When an O atom (bonded to 2 Ga and 2 Zn; 2.86 Å from the defect) at an O vacancy holding two H (charge +2; as one H on metal and a hydroxyl; the missing O was bonded to 2 Ga and 1 Zn; nearest metals Ga at 1.8 Å, Zn at 2.0 Å, Ga at 2.7 Å, Zn at 3.1 Å and Zn at 3.6 Å) in reduced-density amorphous InGaZnO4 (ρ = 5.24 g cm⁻³) is calculated with DFT (r2SCAN) (remark: not checked against measurements; a learned potential made the glass; without the cell's charged background, about 0.2 eV higher per unit of positive charge; with the core hole its sign may differ), the initial-state O 1s core-level binding energy shift relative to the O average in the defect-free film is 0.93 eV and the initial-state O 1s core-level binding energy shift relative to the same atom in the defect-free structure is 0.18 eV.